Computed values

hybrid DFT (HSE06) run on ordered Hf0.5Zr0.5O2 [Pc], Sc–F complex (Sc_{Hf}–F_{O}), polar orthorhombic phase, Hf and Zr in alternate (001) planes, charge +1, spin 1/2, on the O site with 2 Hf and 1 Zr at a mean 2.11 Å, about C1 symmetry, nucleus: O with 2 Zr at 2.03 to 2.27 Å and 1 Hf at 2.12 Å, 2.56 Å from the atom with the most spin (remark: a lower, rearranged state exists) finished: smallest-magnitude principal value of the ¹⁷O hyperfine tensor = 1.57 MHz, principal component of A(¹⁷O) with the second-largest magnitude = 1.95 MHz, largest-magnitude principal value of the ¹⁷O hyperfine tensor = -48.2 MHz, core-polarization contribution to the ¹⁷O isotropic hyperfine coupling constant = 14.1 MHz
DD-PBE0 on HSE06 geometries run on wurtzite AlN [P63mc], C on N's site next to Ga on Al's site, charge +1, spin 1, about C1 symmetry (remark: such values missed their lab check; not corrected for spin contamination; values under 150 MHz may be the supercell's) finished: DSS = 15086 MHz, magnitude of the zero-field splitting parameter E (spin-spin contribution only) = 138 MHz
DFT (r2SCAN) run on corundum (Al2O3), Pt incorporated on the Al sublattice (Pt_{Al}) finished: nearest-neighbour Pt–Al distance, charge state -5 = 2.29 Å, platinum displacement from the lattice site in the -5 charge state = 1.15 Å
r²SCAN+rVV10 run on F-terminated m-ZrO2(-111) (18.0 F nm⁻²), ligand transfer F* + SnCl4 → Cl* + SnFCl3, which hands Cl to a top Zr atom (originally bonded to 5 F and 3 O), 1.33 nm^2 surface supercell (remark: not checked against measurements; the ligand ends on another atom; the starting site has a lower form; the surface is metastable, as it has a lower form) finished: reaction energy from the deepest bound state found to the separated products = 1.37 eV
PBEsol (partly with r²SCAN force constants) + T-matrix and Boltzmann transport run on wurtzite BeO [P63mc], As incorporated on the O sublattice (As_{O}), charge state 0, 1 unpaired electron, isotropic average (remark: the same calculation in r2SCAN missed its lab check; leaves out scattering by the defect's spin or reorientation; from a small supercell, whose images affect the defect strongly; rough, as an atom is too loosely held to be harmonic) finished: defect concentration giving ΔκL/κL,0 = −10% at room temperature = 2.7e+18 cm^-3, defect concentration giving ΔκL/κL,0 = −50% at room temperature = 3.4e+19 cm^-3
HSE06 on r²SCAN+rVV10 geometries run on polar orthorhombic (Pca21) HfO2 with Sc on 3.12% of the cation sites and P on 3.12% of the cation sites, no applied stress, one quasirandom Hf30ScPO64 supercell, lowest-energy route found for polarity inversion of 32 f.u., path unconstrained (remark: not checked against measurements) finished: polarization switching barrier = 47.4 meV per formula unit
DFT (r2SCAN) run on Rh [Fm-3m], C-N interstitial pair, 4.05 Å pair in a 108-site cell, first shells of 6 Rh for C and 6 Rh for N, 1 host atom common to both (remark: not checked against measurements) finished: pair binding energy (positive when binding is favorable) = -0.266 eV
DFT-PBEsol run on polar o-HfO2 with 12.5% of the cations replaced by Al and 3.12% of the O sites left vacant as compensation, biaxially strained (-2%) (111) film, single Hf28Al4O62 SQS, coherent polarization reversal, O-crossing path through Pbcm (cation planes traversed) (remark: not checked against measurements; a more distorted form of the stress-free polar phase is lower) finished: polarization switching barrier = 145.5 meV per formula unit, E_reversed − E_initial (dopants fixed in place) = -1.4 meV per formula unit, c-axis spontaneous polarization, half the polarization change on switching = 81.4 μC cm⁻²